r2SCAN meta-GGA predicts that an O atom (bonded to 2 In and 2 Zn; 3.88 Å from the defect) at interstitial H (charge +1; as a hydroxyl; nearest metals Ga at 2.3 Å, In at 2.5 Å, In at 2.8 Å, In at 3.1 Å and Zn at 3.2 Å) in amorphous InGaZnO4 cooled from the melt at 3 K/ps (remark: such values missed their lab check; a learned potential made the glass) has a ¹⁷O quadrupolar coupling constant C_Q of 1.18 MHz and an electric field gradient asymmetry parameter of 0.53.